Computed values

Compound & Case & Theory & Remark & Nuclear quadrupole coupling constant C_Q of ¹⁷O [MHz] \\
\hline
amorphous InGaZnO4 & O atom (bonded to 1 In, 1 Ga and 1 Zn; 3.66 Å from the defect) (the higher in coupling of 2 such) at interstitial H (charge +1; as a hydroxyl; nearest metals Ga at 2.5 Å, Zn at 2.5 Å, Zn at 2.7 Å, Ga at 2.7 Å and Ga at 2.8 Å) & LAK on r2SCAN geometries & such values missed their lab check; a learned potential made the glass; includes a lasting rearrangement of the glass & 4.84 \\